We ran r2SCAN meta-GGA on YMg3Au4 (P4/mmm) and found that its Y 4d orbital occupancy per atom is 2.5, its occupied Y 4d band center relative to the Fermi level is -2.91 eV, its Au 5d orbital occupancy per atom is 9.7 and its occupied Au 5d band center relative to the Fermi level is -5.02 eV. We ran r2SCAN meta-GGA on La₃Pt₄Sb₄ (Immm) and found that its Sb 5s orbital occupancy per atom is 1.5, its occupied Sb 5s band center relative to the Fermi level is -10.33 eV, its Sb 5p orbital occupancy per atom is 3.5 and its occupied Sb 5p band center relative to the Fermi level is -3.80 eV. When Zr₄Rh₇Ga₆ (Im3̄m) is calculated with r2SCAN meta-GGA, the Zr 4d orbital occupancy per atom is 2.8, the occupied Zr 4d band center relative to the Fermi level is -2.65 eV, the Rh 4d orbital occupancy per atom is 8.3, the occupied Rh 4d band center relative to the Fermi level is -2.73 eV, the Ga 4s orbital occupancy per atom is 1.1 and the occupied Ga 4s band center relative to the Fermi level is -6.94 eV. We ran r2SCAN meta-GGA on ScPdSi₂ (Cmcm) and found that its Sc 3d orbital occupancy per atom is 1.9, its occupied Sc 3d band center relative to the Fermi level is -2.09 eV, its Pd 4d orbital occupancy per atom is 9.2, its occupied Pd 4d band center relative to the Fermi level is -4.49 eV, its Si 3p orbital occupancy per atom is 3.0 and its occupied Si 3p band center relative to the Fermi level is -4.03 eV. When LaScCu₁₀ (Pmmm) is calculated with r2SCAN meta-GGA, the La 5d orbital occupancy per atom is 2.5, the occupied La 5d band center relative to the Fermi level is -2.86 eV, the La 4f orbital occupancy per atom is 0.2, the occupied La 4f band center relative to the Fermi level is -2.48 eV, the Sc 3d orbital occupancy per atom is 1.8 and the occupied Sc 3d band center relative to the Fermi level is -2.36 eV. We ran r2SCAN meta-GGA on BaMgRuGa₂ (P4/mmm) and found that its Ba 5p orbital occupancy per atom is 5.9, its occupied Ba 5p band center relative to the Fermi level is -14.16 eV, its Ru 4d orbital occupancy per atom is 7.7, its occupied Ru 4d band center relative to the Fermi level is -2.34 eV, its Ga 4s orbital occupancy per atom is 1.4 and its occupied Ga 4s band center relative to the Fermi level is -6.15 eV. When Na₂Cu(CO₃)(SO₄) (P2₁/m) is calculated with r2SCAN+U, the O 2p orbital occupancy per atom is 4.9 and the barycentre of the filled part of the O 2p band referenced to the valence band edge Ev is -3.53 eV. When K₂TlInSe₄ (I4̄) is calculated with r2SCAN+rVV10, the K 3p orbital occupancy per atom is 6.0, the barycentre of the filled part of the K 3p band referenced to the valence band edge Ev is -13.49 eV, the Tl 6s orbital occupancy per atom is 1.2, the barycentre of the filled part of the Tl 6s band referenced to the valence band edge Ev is -6.37 eV, the Tl 6p orbital occupancy per atom is 1.5 and the In 5s orbital occupancy per atom is 1.0. We ran r2SCAN+rVV10 on C₈H₆N₆O₅ (P1̄) and found that its N 2p orbital occupancy per atom is 2.8 and its barycentre of the filled part of the N 2p band referenced to the valence band edge Ev is -4.79 eV. We ran r2SCAN meta-GGA on PbSnV₂O₈ (C2/m) and found that its Pb 6s orbital occupancy per atom is 1.9, its barycentre of the filled part of the Pb 6s band referenced to the valence band edge Ev is -4.93 eV, its Pb 6p orbital occupancy per atom is 0.7, its barycentre of the filled part of the Pb 6p band referenced to the valence band edge Ev is -2.97 eV, its Sn 5s orbital occupancy per atom is 0.6 and its barycentre of the filled part of the Sn 5s band referenced to the valence band edge Ev is -6.66 eV. We ran r2SCAN meta-GGA on Ba₄In₃Ga (Pmm2) and found that its Ba 5p orbital occupancy per atom is 6.0, its occupied Ba 5p band center relative to the Fermi level is -14.20 eV, its In 5s orbital occupancy per atom is 1.5, its occupied In 5s band center relative to the Fermi level is -5.05 eV, its In 5p orbital occupancy per atom is 2.8 and its occupied In 5p band center relative to the Fermi level is -1.28 eV. When FePd₃As₂ (C2/m) is calculated with r2SCAN meta-GGA, the Fe 3d orbital occupancy per atom is 6.8, the occupied Fe 3d band center relative to the Fermi level is -2.38 eV, the Pd 4d orbital occupancy per atom is 9.2, the occupied Pd 4d band center relative to the Fermi level is -3.13 eV, the As 4s orbital occupancy per atom is 1.6 and the occupied As 4s band center relative to the Fermi level is -12.00 eV. When BaSr₂Cu (Pnna) is calculated with r2SCAN meta-GGA, the Ba 5p orbital occupancy per atom is 6.0, the occupied Ba 5p band center relative to the Fermi level is -14.56 eV, the Cu 3d orbital occupancy per atom is 9.9 and the occupied Cu 3d band center relative to the Fermi level is -3.05 eV. When ZrAl₂Si (I4/mmm) is calculated with r2SCAN meta-GGA, the Zr 4d orbital occupancy per atom is 3.5, the occupied Zr 4d band center relative to the Fermi level is -2.83 eV, the Al 3p orbital occupancy per atom is 2.1, the occupied Al 3p band center relative to the Fermi level is -4.07 eV, the Si 3p orbital occupancy per atom is 2.6 and the occupied Si 3p band center relative to the Fermi level is -3.98 eV. We ran r2SCAN+rVV10 on C₁₅H₈F₂O (Pmn2₁) and found that its F 2p orbital occupancy per atom is 5.3 and its barycentre of the filled part of the F 2p band referenced to the valence band edge Ev is -6.32 eV. When TiCu₂Zn₃ (P6₃/mmc) is calculated with r2SCAN meta-GGA, the Ti 3d orbital occupancy per atom is 3.3, the occupied Ti 3d band center relative to the Fermi level is -1.61 eV, the Cu 3d orbital occupancy per atom is 9.8, the occupied Cu 3d band center relative to the Fermi level is -3.38 eV, the Zn 3d orbital occupancy per atom is 10 and the occupied Zn 3d band center relative to the Fermi level is -7.51 eV.